compound & symmetry & method & real dielectric function ε_1(633 nm) & imaginary permittivity ε″ at 633 nm \\
\hline
ZrTiN2 & R-3m, No. 166 & DFT-r2SCAN & -11 & 2.9 \\
L21 Rh2MnAl & - & DFT-r2SCAN & 2.3 & 19 \\
NiSnSb & Pmn2_1, No. 31 & DFT-r2SCAN & -2.5 & 35 \\
NbRhTe5 & Cmcm, No. 63 & r²SCAN+rVV10 & 5.3 & 13 \\
LaZn3Ga4 & P4/mmm & DFT-r2SCAN & -2.4 & 26 \\
Ag2SiTe3 & Imm2 & r²SCAN+rVV10 & 11 & 3.7 \\
AgCr2Te4 & Fd-3m, No. 227 & r²SCAN+rVV10 & 6.8 & 7.9 \\
Mg2Ag2Ga3 & C2/m, No. 12 & DFT-r2SCAN & -18 & 27 \\
Ta2Cr3Si & R-3m, No. 166 & DFT-r2SCAN & 2.9 & 32 \\
La2PdPt4Zn3 & P-4m2, No. 115 & DFT-r2SCAN & -3.3 & 18 \\
CaAg5Sn2 & Immm, No. 71 & DFT-r2SCAN & -8.1 & 14 \\
CuAsSe & P-3m1 & DFT-r2SCAN & 2.4 & 10 \\